aqueous-phase dissociation according to [BiF<sub>2</sub>(H<sub>2</sub>O)<sub>5</sub>]⁺ ⇄ H⁺ + [BiF<sub>2</sub>(OH)(H<sub>2</sub>O)<sub>2</sub>] + 2 H<sub>2</sub>O by r²SCAN-D4/SMD//B3LYP-D4 with 12 explicit outer waters (remark: the same calculation in ωB97M-V/SMD missed its lab check; the method's mean absolute error on like measurements is 2.6 log units) → acid dissociation exponent at 25 °C 1.5
dissociation of aqueous [NiF<sub>2</sub>(H<sub>2</sub>O)<sub>4</sub>] into H⁺ and [NiF<sub>2</sub>(OH)(H<sub>2</sub>O)<sub>3</sub>]⁻ by r²SCAN-D4/SMD//B3LYP-D4 with no outer waters and a literature proton hydration energy (remark: the same calculation in ωB97M-V/SMD missed its lab check; the method's mean absolute error on like measurements is 4.0 log units) → acid dissociation exponent at 25 °C 14.5
the aqueous equilibrium [Pd(C6H5N3)(H2O)3]²⁺ ⇌ [Pd(C6H4N3)(H2O)3]⁺ + H⁺, ligand, in any protonation state: benzotriazole by ωB97M-V/SMD//B3LYP-D4 with 12 explicit outer waters (remark: this method missed its lab check; the method's mean absolute error on like measurements is 1.6 log units) → acid dissociation exponent at 25 °C 4.4, standard reaction Gibbs energy at 25 °C 25.2 kJ/mol
dissociation of aqueous [VOF<sub>3</sub>(H<sub>2</sub>O)<sub>2</sub>] into H⁺ and [VOF<sub>3</sub>(OH)(H<sub>2</sub>O)]⁻ by ωB97M-V/SMD//B3LYP-D4 with 12 explicit outer waters (remark: this method missed its lab check; the method's mean absolute error on like measurements is 1.6 log units) → acid dissociation exponent at 25 °C 1.7, standard reaction Gibbs energy at 25 °C 9.8 kJ/mol
dissociation of aqueous [Pt(OH)<sub>2</sub>(H<sub>2</sub>O)<sub>2</sub>] into H⁺ and [Pt(OH)<sub>3</sub>(H<sub>2</sub>O)]⁻ by ωB97M-V/SMD//B3LYP-D4 with no outer waters and a literature proton hydration energy (remark: this method missed its lab check; the method's mean absolute error on like measurements is 4.1 log units) → acid dissociation exponent at 25 °C 7.7, standard reaction Gibbs energy at 25 °C 43.9 kJ/mol
aqueous equilibrium [Cu(C3H2O4)(H2O)2]⁻ ⇌ [Cu(C3H2O4)(OH)]²⁻ + H2O + H⁺, ligand, in any protonation state: malonate by DLPNO-CCSD(T)/CBS//B3LYP-D4 plus ωB97M-V/SMD solvation with no outer waters and a literature proton hydration energy (remark: the same calculation in ωB97M-V/SMD missed its lab check; the method's mean absolute error on like measurements is 4.4 log units) → acid dissociation exponent at 25 °C 9.3
acid dissociation [In(OH)<sub>2</sub>(H<sub>2</sub>O)<sub>4</sub>]⁺ ⇌ [In(OH)<sub>3</sub>(H<sub>2</sub>O)<sub>3</sub>] + H⁺ in water by ωB97M-V/SMD//B3LYP-D4 with no outer waters and a literature proton hydration energy (remark: this method missed its lab check; the method's mean absolute error on like measurements is 4.1 log units) → acid dissociation exponent at 25 °C 5.7, standard reaction Gibbs energy at 25 °C 32.8 kJ/mol
the aqueous equilibrium [Mn(OH)2(H2O)4]⁺ ⇌ [Mn(OH)3(H2O)3] + H⁺ by ωB97M-V/SMD//B3LYP-D4 with no outer waters and a literature proton hydration energy (remark: this method missed its lab check; the method's mean absolute error on like measurements is 4.1 log units) → acid dissociation exponent at 25 °C 2.8, standard reaction Gibbs energy at 25 °C 16.1 kJ/mol
the aqueous equilibrium [Ru(C3H4N2)(H2O)5]³⁺ ⇌ [Ru(C3H4N2)(OH)(H2O)4]²⁺ + H⁺, ligand, in any protonation state: imidazole by PBE0-D3(BJ)/SMD//B3LYP-D4 with 12 explicit outer waters (remark: the same calculation in ωB97M-V/SMD missed its lab check; the method's mean absolute error on like measurements is 2.2 log units) → acid dissociation exponent at 25 °C -4.3
dissociation of aqueous [PbCl<sub>2</sub>(H<sub>2</sub>O)] into H⁺ and [PbCl<sub>2</sub>(OH)]⁻ by ωB97M-V/SMD//B3LYP-D4 with no outer waters and a literature proton hydration energy (remark: this method missed its lab check; the method's mean absolute error on like measurements is 4.1 log units) → acid dissociation exponent at 25 °C 8.2, standard reaction Gibbs energy at 25 °C 46.9 kJ/mol
the aqueous equilibrium [Ge(C3H2O4)(OH)3(H2O)]⁻ ⇌ [Ge(C3H2O4)(OH)4]²⁻ + H⁺, ligand, in any protonation state: malonate by ωB97M-V/SMD//B3LYP-D4 with 12 explicit outer waters (remark: this method missed its lab check; the method's mean absolute error on like measurements is 1.6 log units; a species often fell apart among outer waters) → acid dissociation exponent at 25 °C 5.7, standard reaction Gibbs energy at 25 °C 32.7 kJ/mol
the aqueous equilibrium [Au(OH)2(H2O)2]⁺ ⇌ [Au(OH)3(H2O)] + H⁺ by ωB97M-V/SMD//B3LYP-D4 with 12 explicit outer waters (remark: this method missed its lab check; the method's mean absolute error on like measurements is 1.6 log units) → acid dissociation exponent at 25 °C 2.3, standard reaction Gibbs energy at 25 °C 12.9 kJ/mol
the aqueous equilibrium [BF(OH)3]⁻ ⇌ [BOF(OH)2]²⁻ + H⁺ by ωB97M-V/C-PCM//B3LYP-D4 with no outer waters and a literature proton hydration energy (remark: the same calculation in ωB97M-V/SMD missed its lab check) → acid dissociation exponent at 25 °C 37.3
dissociation of aqueous [WO<sub>2</sub>Cl(OH)(H<sub>2</sub>O)<sub>2</sub>] into H⁺ and [WO<sub>2</sub>Cl(OH)<sub>2</sub>(H<sub>2</sub>O)]⁻ by ωB97M-V/C-PCM//B3LYP-D4 with no outer waters and a literature proton hydration energy (remark: the same calculation in ωB97M-V/SMD missed its lab check) → acid dissociation exponent at 25 °C -3.6
aqueous equilibrium [NbO(O2)2(H2O)2]⁻ ⇌ [NbO(O2)2(OH)]²⁻ + H2O + H⁺, ligand, in any protonation state: peroxide by LC-ωPBE-D3(BJ)/SMD//B3LYP-D4 with no outer waters and a literature proton hydration energy (remark: the same calculation in ωB97M-V/SMD missed its lab check; the method's mean absolute error on like measurements is 4.1 log units) → acid dissociation exponent at 25 °C 5.8
aqueous protolysis reaction [Cr(C<sub>6</sub>H<sub>5</sub>N<sub>3</sub>)(H<sub>2</sub>O)<sub>5</sub>]³⁺ ⇄ [Cr(C<sub>6</sub>H<sub>5</sub>N<sub>3</sub>)(OH)(H<sub>2</sub>O)<sub>4</sub>]²⁺ + H⁺, ligand, in any protonation state: benzotriazole by r²SCAN-D4/SMD//B3LYP-D4 with no outer waters and a literature proton hydration energy (remark: the same calculation in ωB97M-V/SMD missed its lab check; the method's mean absolute error on like measurements is 4.0 log units) → acid dissociation exponent at 25 °C -4.5